With r²SCAN, we obtain for Ca3InP4Ru (P4/nmm, tetragonal) a theoretical density of 3.77 g/cm³, an energy above the convex hull of competing phases of 336 meV per atom, a cohesive energy (E_coh) of 3.91 eV atom⁻¹ and a density of states at the Fermi energy of 0.57 per eV per atom.
With r²SCAN, we obtain for LN-type zinc metastannate a theoretical density of 6.86 g/cm³ and a cohesive energy (E_coh) of 4.39 eV atom⁻¹.
Calculations on Ni2O2·H2O (P-1, triclinic) with r²SCAN+U+rVV10 yield a theoretical density of 4.90 g/cm³ and an energy above the convex hull of competing phases of 87 meV per atom.
Calculations on Fe4O9Sc2 (R-3c, rhombohedral) with r²SCAN+U yield a theoretical density of 4.60 g/cm³ and an energy above the convex hull of competing phases of 52 meV per atom.
With r²SCAN, we obtain for Fe2SiTa3 (C2/m, monoclinic) a theoretical density of 13.07 g/cm³, an energy above the convex hull of competing phases of 20 meV per atom, a cohesive energy (E_coh) of 6.65 eV atom⁻¹ and a density of states at the Fermi energy of 0.51 per eV per atom.
With r²SCAN, we obtain for Cr2TiN2 (C2/m) a theoretical density of 5.78 g/cm³, a cohesive energy (E_coh) of 5.28 eV atom⁻¹ and a density of states at the Fermi energy of 0.303 per eV per atom.
Calculations on O5TaW (Pba2, orthorhombic) with r²SCAN+U yield a theoretical density of 8.53 g/cm³ and an energy above the convex hull of competing phases of 43 meV per atom.
Calculations on Ga4MnRu4Zr (P4/mmm, tetragonal) with r²SCAN yield a theoretical density of 9.49 g/cm³, an energy above the convex hull of competing phases of 58 meV per atom, a cohesive energy (E_coh) of 4.97 eV atom⁻¹ and a density of states at the Fermi energy of 0.29 per eV per atom.
With r²SCAN+rVV10, we obtain for CuO5TeTi (P-1, triclinic) a theoretical density of 5.34 g/cm³, an energy above the convex hull of competing phases of 79 meV per atom and a cohesive energy (E_coh) of 5.04 eV atom⁻¹.
Calculations on CoMn3Ni4 (C2/m, monoclinic) with r²SCAN yield a theoretical density of 8.17 g/cm³, an energy above the convex hull of competing phases of 193 meV per atom, a cohesive energy (E_coh) of 4.17 eV atom⁻¹ and a density of states at the Fermi energy of 0.69 per eV per atom.
Calculations on B3Zr (P-3m1, trigonal) with r²SCAN yield a theoretical density of 5.38 g/cm³, an energy above the convex hull of competing phases of 95 meV per atom, a cohesive energy (E_coh) of 6.77 eV atom⁻¹ and a density of states at the Fermi energy of 0.15 per eV per atom.
With r²SCAN, we obtain for InMgSi (Cmcm, orthorhombic) a theoretical density of 4.15 g/cm³, an energy above the convex hull of competing phases of 63 meV per atom, a cohesive energy (E_coh) of 2.97 eV atom⁻¹ and a density of states at the Fermi energy of 0.26 per eV per atom.
With r²SCAN, we obtain for Sr3Sc2P4 (Pnma) a theoretical density of 3.16 g/cm³ and a cohesive energy (E_coh) of 4.37 eV atom⁻¹.
Calculations on CsBC2O6 (I-42d) with r²SCAN yield a theoretical density of 2.92 g/cm³, an energy above the convex hull of competing phases of -8 meV per atom and a cohesive energy (E_coh) of 5.74 eV atom⁻¹.
With r²SCAN, we obtain for AlB2-type titanium diboride (P6/mmm, hexagonal) a theoretical density of 4.52 g/cm³, a cohesive energy (E_coh) of 6.80 eV atom⁻¹ and a density of states at the Fermi energy of 0.124 per eV per atom. Experimentally, it has a density of 4.45 g/cm³ (ceramic, commercial tile, bulk density) and a cohesive energy of 445 kcal/mol (derived from the formation enthalpy).
Calculations on NiO4PtZn (Imma, orthorhombic) with r²SCAN+U yield a theoretical density of 8.29 g/cm³.
With r²SCAN, we obtain for AlBiK (P21/m, monoclinic) a theoretical density of 4.46 g/cm³, an energy above the convex hull of competing phases of 61 meV per atom, a cohesive energy (E_coh) of 2.54 eV atom⁻¹ and a density of states at the Fermi energy of 0.02 per eV per atom.
Calculations on GeN4Zr2 (Pbam, orthorhombic) with r²SCAN yield a theoretical density of 6.64 g/cm³, an energy above the convex hull of competing phases of 153 meV per atom and a cohesive energy (E_coh) of 6.02 eV atom⁻¹.
Calculations on As3Mn3Mo (C2/m, monoclinic) with r²SCAN+rVV10 yield a theoretical density of 6.95 g/cm³, an energy above the convex hull of competing phases of 32 meV per atom, a cohesive energy (E_coh) of 4.02 eV atom⁻¹ and a density of states at the Fermi energy of 0.41 per eV per atom.
With r²SCAN, we obtain for Ag3CuF6 (P21/c, monoclinic) a theoretical density of 6.21 g/cm³, an energy above the convex hull of competing phases of -19 meV per atom and a cohesive energy (E_coh) of 3.22 eV atom⁻¹.
With r²SCAN+U, we obtain for FeMoO3 (C2/m, monoclinic) a theoretical density of 5.43 g/cm³ and an energy above the convex hull of competing phases of 28 meV per atom.
With r²SCAN+rVV10, we obtain for Al2HfTe5 (C2/m, monoclinic) a theoretical density of 5.63 g/cm³, an energy above the convex hull of competing phases of 30 meV per atom, a cohesive energy (E_coh) of 4.00 eV atom⁻¹ and a density of states at the Fermi energy of 0.14 per eV per atom.
With r²SCAN, we obtain for CaMo3P (R3m) a theoretical density of 6.32 g/cm³, an energy above the convex hull of competing phases of 231 meV per atom, a cohesive energy (E_coh) of 4.78 eV atom⁻¹ and a density of states at the Fermi energy of 0.48 per eV per atom.
With r²SCAN, we obtain for LaN2Ti (P4/nmm, tetragonal) a theoretical density of 6.21 g/cm³, a cohesive energy (E_coh) of 6.23 eV atom⁻¹ and a density of states at the Fermi energy of 0.33 per eV per atom.
Calculations on Ag2Ge3Ti3 (P4/mmm, tetragonal) with r²SCAN yield a theoretical density of 7.04 g/cm³, an energy above the convex hull of competing phases of 335 meV per atom, a cohesive energy (E_coh) of 4.09 eV atom⁻¹ and a density of states at the Fermi energy of 0.61 per eV per atom.
Calculations on CuMoTe2S6 (P-1) with r²SCAN+rVV10 yield a theoretical density of 4.33 g/cm³, an energy above the convex hull of competing phases of 59 meV per atom, a cohesive energy (E_coh) of 3.66 eV atom⁻¹ and a density of states at the Fermi energy of 0.14 per eV per atom.
Calculations on CCl3Cs4N (Aem2, orthorhombic) with r²SCAN yield a theoretical density of 3.79 g/cm³, an energy above the convex hull of competing phases of 36 meV per atom and a cohesive energy (E_coh) of 3.73 eV atom⁻¹.
Calculations on BaIrTe3 (P21/c) with r²SCAN yield a theoretical density of 7.06 g/cm³, an energy above the convex hull of competing phases of 65 meV per atom, a cohesive energy (E_coh) of 4.19 eV atom⁻¹ and a density of states at the Fermi energy of 0.29 per eV per atom.
With r²SCAN, we obtain for La5Al5ThZr4O25 (P-1) (no spin) a theoretical density of 6.52 g/cm³ and a cohesive energy (E_coh) of 7.05 eV atom⁻¹.
Calculations on Co2Sb2O5 (C2/c) with r²SCAN+U+rVV10 yield a theoretical density of 6.15 g/cm³ and an energy above the convex hull of competing phases of 109 meV per atom.
With r²SCAN, we obtain for CSrTi (P4/nmm, tetragonal) a theoretical density of 3.14 g/cm³, an energy above the convex hull of competing phases of 32 meV per atom, a cohesive energy (E_coh) of 5.32 eV atom⁻¹ and a density of states at the Fermi energy of 0.35 per eV per atom.
With optB86b-vdW, we obtain for BiGaO3 (Pm) a theoretical density of 8.24 g/cm³.